crystal  theory  remark  result
a single Co adatom on Cu(100) with In in a quarter of its top layer  r2SCAN+rVV10  the added element's arrangement is assumed  distance to the nearest Cu atom (at the easiest hop's saddle) 2.25 Å; height above the clean surface's outermost atom (at the easiest hop's saddle) 1.43 Å; Bader charge (at the easiest hop's saddle) 0.13 e; magnitude of its Hirshfeld spin moment (at the easiest hop's saddle) 2.10 μB
single Cu adatom on a pseudomorphic Cu monolayer on Ir(111)  r2SCAN+rVV10  the added element's arrangement is assumed  distance to the nearest Cu atom (at its lowest site) 2.34 Å; height above the clean surface's outermost atom (at its lowest site) 1.68 Å; Bader charge (at its lowest site) -0.01 e; magnitude of its Hirshfeld spin moment (at its lowest site) 0.00 μB; energy in the hcp hollow less that in the fcc hollow 0.035 eV